C2H2(ads) → 2 CH(ads) on Ir(111) with 23.3 preadsorbed B atoms per nm², 1.03 nm² cell by RPBE//rev-vdW-DF2 (remark: the surface itself rearranges; the layer rearranges into a higher form than its reference, and a lower one may exist; the saddle has no imaginary mode on a rigid slab; the search may have missed a lower arrangement of the layer) => activation energy from the adsorbed reactant 1.42 eV
pristine W(110), reaction [C5H4N]* + Hf(NEtMe)4 → NEtMe* + [C5H4N]Hf(NEtMe)3* (Hf(NEtMe)4 = tetrakis(ethylmethylamido)hafnium) at a full inhibitor layer of pyridine (bound by pyridine → C5H4N* + ½ H2; 4.7 per nm²), 1.48 nm² cell, gas at 10 Pa by transition-state theory on rev-vdW-DF2//r2SCAN+rVV10 (remark: not checked against measurements; a structure isn't fully relaxed; from a constrained structure, not a true saddle; with estimated vibrations) => lg(k/s⁻¹) for the reaction starting from the adsorbed state, 250 °C -51.8
pristine Mo(110), tricarbonyl(cycloheptatriene)molybdenum adsorbed on a full inhibitor layer of acetylacetone (enol) (bound by Hacac → C5H7O2* + ½ H2; 3.3 per nm²), less one molecule per cell,, 1.54 nm² cell, gas at 10 Pa by transition-state theory on optB88-vdW//r2SCAN+rVV10 (remark: not checked against measurements; with estimated vibrations) => log10 of the equilibrium fractional coverage of the molecular (non-dissociated) precursor state at 250 °C, ignoring its reactions -3.7
outward hopping of O atoms at the Al3Sc(111) surface with Al/Sc termination, the most weakly bound atom of an adsorbed layer of 10.3 O atoms/nm² (9 per cell), with the others left on the surface, from its most stable site up to 2.15 Å deep to that on the surface by BEEF-vdW + harmonic transition-state theory on rescaled rev-vdW-DF2 geometries and vibrations (remark: not checked against measurements; the layer reconstructs the surface, and other reconstructions may be lower) => log10 k (k in s⁻¹) at 200 °C -4.6, log10 k (k in s⁻¹) at 300 °C -1.5, log10 k (k in s⁻¹) at 400 °C 0.7